Simulation summary

SevenNet-l3i5 (machine-learned potential) run on FePtP (space group P-62m) finished: lowest optical phonon frequency at Γ (imaginary shown as negative) = -123.3 cm-1
PET-OMAD-S (machine-learned potential) run on WMo3C4 (space group P63/mmc), -2.4% biaxial strain in the (0001) plane finished: E_strained − E_unstrained = 25.91 meV atom⁻¹, average in-plane normal stress (+ tensile, − compressive) = -17.63 GPa
PET-OMat-S (machine-learned potential) run on Mo2F5 (space group C2/c) (remark: not the ground state; doubtful: it relaxed to a cell whose proportions differ from the given one's by over 8%) finished: V/N = 16.9 Å^3/atom
GFN1-xTB (tight binding) run on Zr4Se4TeS3, 2D sheet finished: calculated minimum direct energy gap = 0.726 eV
PBEsol+D3(BJ) run on CdHgZn2S4 (space group No. 156), +3% biaxial strain in the (0001) plane, other dimensions held finished: directional harmonic mean hole mass ⟨1/m_h*⟩⁻¹ = 0.406 m0, E_strained − E_unstrained = 17.26 meV atom⁻¹, average in-plane normal stress (+ tensile, − compressive) = 3.939 GPa
GGA-PBEsol run on Cd2SeTe (space group P3m1), +1.6% biaxial strain in the (0001) plane, other dimensions held finished: average distance from each atom to its closest neighbor = 2.701 Å, shortest Te nearest-neighbour distance = 2.791 Å, largest Te–ligand distance in the first coordination shell = 2.829 Å
GGA-PBEsol run on elpasolite Cs2NaBiBr6 finished: mass density = 4.413 g/cc, average distance from each atom to its closest neighbor = 3.070 Å, a = 11.37 Å, ⟨d_NN⟩ (Na site, 6-fold coordination) = 2.857 Å
PBE+D3(BJ) run on ZrSSe (space group No. 156) finished: mass density = 4.871 g/cc, average distance from each atom to its closest neighbor = 2.627 Å, a = 3.601 Å, cell parameter along the c axis = 24.56 Å, ⟨d_NN⟩ (Zr site, 6-fold coordination) = 2.640 Å